1. rhombohedral CsK2LaI6 (R3): DFT-PBEsol formation enthalpy -1.68 eV atom⁻¹
2. monoclinic Al2Te3 (Cc): DFT-r2SCAN formation enthalpy -0.55 eV atom⁻¹; vs measured: Al2Te3 (phase not stated): formation enthalpy = -76.2 kcal/mol (298 K, calorimetry)
3. SrAu2PdGe (Imm2): BEEF-vdW formation enthalpy -0.53 eV atom⁻¹
4. MgHf3P4 (Pm-3m): WC formation enthalpy -1.13 eV atom⁻¹
5. monoclinic Sb2SO6 (C2/c): DFT (LDA) (remark: doubtful: it relaxed to a cell whose proportions differ from the given one's by over 8%) formation enthalpy -1.47 eV atom⁻¹
6. tetragonal TaVGe (P4/nmm): PET-OMAD-S (machine-learned potential) formation enthalpy -0.43 eV atom⁻¹
7. orthorhombic Lu2ScInGaN5 (Imm2): DFT (LDA) (remark: doubtful: it includes the strain energy of another functional's geometry) formation enthalpy -1.34 eV atom⁻¹
8. trigonal ordered Sn0.25Ge1.75Pb (P3m1): PET-MAD-S 1.6 (machine-learned potential) formation enthalpy 0.22 eV atom⁻¹
9. monoclinic ordered Sn0.5Si2.5As4 (Pm): r2SCAN+SOC formation enthalpy 0.10 eV atom⁻¹
10. ZrPd2Mg (Fm-3m): DFT-HSE06 formation enthalpy -0.82 eV atom⁻¹
11. YVO4 (I41/amd): SOGGA (remark: doubtful: it includes the strain energy of another functional's geometry) formation enthalpy -3.06 eV atom⁻¹
12. cubic Zr3SnO (Pm-3m): DFT-r2SCAN formation enthalpy -1.28 eV atom⁻¹
13. rhombohedral Ti2PdN (R3m): OFR2 formation enthalpy -1.25 eV atom⁻¹
14. tetragonal ZrTiPd (P4/nmm): rSCAN (remark: doubtful: it includes the strain energy of another functional's geometry) formation enthalpy -0.47 eV atom⁻¹
15. orthorhombic ordered Cs0.75K0.25H (Cmmm): DFT-r2SCAN formation enthalpy -0.25 eV atom⁻¹
16. monoclinic Nb10CoIr (C2/m): DFT-HSE06 formation enthalpy -0.10 eV atom⁻¹